DFT results

Sr2Rh6P5 (space group I4/mmm, No. 139)
functional: phonons alone in r2SCAN, at 300 K
mean free path of electrons at 300 K in r2SCAN: 6.3 nm

CaZr4O9 (space group P4/n, No. 85)
functional: hybrid DFT (HSE06)
theoretical band gap: 5.28 eV

wurtz-stannite Li2CdSnS4
functional: DFT (r2SCAN)
lattice thermal conductivity in its best direction at 300 K by the Boltzmann equation in r2SCAN: 7.81 W/(m K)

CuAlTeS (space group Cc, No. 9)
functional: r2SCAN+rVV10
lattice thermal conductivity along a at 300 K by the Boltzmann equation in r2SCAN: 7.35 W/(m K)
lattice thermal conductivity along b at 300 K by the Boltzmann equation in r2SCAN: 6.75 W/(m K)
lattice thermal conductivity along c at 300 K by the Boltzmann equation in r2SCAN: 8.31 W/(m K)
free path beyond which half of the heat is carried at 300 K by the Boltzmann equation in r2SCAN: 188.7 nm
mean lattice thermal conductivity with one isotope of each element at 300 K by the Boltzmann equation in r2SCAN: 7.68 W/(m K)
share of the heat-carrying phonons' scattering that is by four-phonon collisions at 300 K by the Boltzmann equation in r2SCAN: 10.9 %

Cu2CoO4 (space group Fd-3m)
functional: r2SCAN+U
density: 5.91 g/cm³
energy above competing phases: 19 meV/atom
states at Fermi level: 0.06 per eV per atom

Al4CON2 (space group Pmn21, No. 31)
functional: GW (G₀W₀@r2SCAN)
theoretical band gap: 5.24 eV

beta-dibarium titanate(001) surface
functional: r2SCAN+rVV10
surface energy: 0.82 J/m²

Ga4Se3S2 (space group C2/m, No. 12)
functional: r2SCAN+rVV10
net magnetic moment: 0.00 μB per atom